DFT results

C3Si2 [Imm2, no. 44] by GGA-PBEsol → electronic density of states near the Fermi level (within about 0.2 eV) 0.128 states/eV per atom
SnPtS2Te2 [P3m1], -1% biaxial strain in the (0001) plane by optB88-vdW → electronic density of states near the Fermi level (within about 0.2 eV) 0.265 states/eV per atom
Co4Cu5 [I4/mmm, no. 139] by r²SCAN (remark: doubtful: the cell isn't fully relaxed) → electronic density of states near the Fermi level (within about 0.2 eV) 0.687 states/eV per atom, near-EF spin polarization -58.48 %, largest local magnetic moment (spin contribution) 1.954 Bohr magnetons
NbVW2 [Cmmm, no. 65] by r²SCAN+rVV10 → electronic density of states near the Fermi level (within about 0.2 eV) 0.712 states/eV per atom, mean Fermi velocity ⟨vF⟩ 5.373 10⁵ m/s